monoclinic Au2KCs3AsP (Pm, no. 6) | DFT (r2SCAN) (remark: without LO-TO splitting) | highest optical phonon frequency at Γ 290 1/cm
tetragonal rhodium palladium antimonide (Rh2PdSb) (I4/mmm, no. 139) | PET-MAD-S 1.6 (machine-learned potential) (remark: without LO-TO splitting) | highest optical phonon frequency at Γ 211 1/cm
hcp Ir, +3.6% (11-20) biaxial strain, out-of-plane dimension fixed | optB88-vdW (remark: without LO-TO splitting) | highest optical phonon frequency at Γ 145 1/cm
rhombohedral intermetallic Ti2CuAl3 (R-3m, no. 166), +2.25% (11-20) biaxial strain, out-of-plane dimension fixed | MACE-MPA-0 (machine-learned potential) (remark: without LO-TO splitting) | highest optical phonon frequency at Γ 414 1/cm